[LAK on r2SCAN geometries] β-Ga2O3 (C2/m) with Te on 4.17% of the Ga sites (1.6×10²¹ cm⁻³), periodic array of neutral dopants, site beside 6 O, at the undoped r2SCAN lattice, site symmetry m, no spin-orbit coupling (remark: not checked against measurements; another form is close in energy, and other methods may prefer it): mean energy of the second-lowest minority-spin Te p level in the conduction band (above the valence band edge) = 6.11 eV, bottom of the second-lowest minority-spin Te p level in the conduction band (above the valence band edge) = 5.65 eV, top of the second-lowest minority-spin Te p level in the conduction band (above the valence band edge) = 6.66 eV, filling of the second-lowest minority-spin Te p level in the conduction band = 0.0 %, share on Te of the second-lowest minority-spin Te p level in the conduction band = 33 %